Simulation summary

## NaBiSSe [R3m]
evGW@r2SCAN results
calculated band gap: 2.22 eV

## Li2GeMoN4 [#82], +2% (001) biaxial strain
DFT-HSE06 results
calculated band gap: 2.81 eV

## CaAlTaO5 [#15]
WC results
calculated band gap: 3.93 eV

## YSe2 (yttrium diselenide) [#129]
DFT-HSE06 results
calculated band gap: 0.00 eV

## Y2CoCuC [P4/mmm], on the lattice of Y2CoPdC
DFT-PBEsol results
calculated band gap: 0.00 eV

## ScI3 (scandium iodide) [#148]
DD-RSH-CAM results
calculated band gap: 3.91 eV

## C6N6O3 [#176], under an applied pressure of 2 GPa
DD-r2SCANH results
calculated band gap: 4.55 eV

## Co3In2Ge2 [#71]
DFT-PBEsol results
calculated band gap: 0.00 eV

## SnSi4C [#44], under an applied pressure of 12 GPa
DFT-HSE06 results
calculated band gap: 0.00 eV

## AlSb (aluminum antimonide)
DFT-HSE06 results
calculated band gap: 1.77 eV
measured: band gap = 1.58 eV (sphalerite, 300 K, indirect)

## RhPdZnIn [#35]
HSEsol results
calculated band gap: 0.00 eV

## Na2CdCl4 [#65]
HISS+SOC results
calculated band gap: 6.03 eV